## BeZn4Te5 in #160, gallium replacing zinc (site 3 of 4), site fraction 1/16
PBEsol+D3 results
remark: doubtful: the moment doesn't fit the electron count, so bands are partly filled on this k-mesh
net spin magnetization integrated over the cell: 0.529 Bohr magnetons
maximum local spin moment: 0.102 Bohr magnetons

## ilmenite-type calcium tin oxide, hafnium replacing calcium, site fraction 1/6
SCAN results
remark: doubtful: it includes the strain energy of another functional's geometry
substitution energy: 0.0 eV

## In7P2As4Sb in #8, gallium replacing indium (site 7 of 7), site fraction 1/21
DFT-PBEsol results
substitution energy: -0.1 eV

## HfIr5Al4 in P4/mmm, (110) surface, 6.3 Å film
DFT-PBEsol results
density of states within about 0.2 eV of the Fermi energy: 0.627 states/eV per atom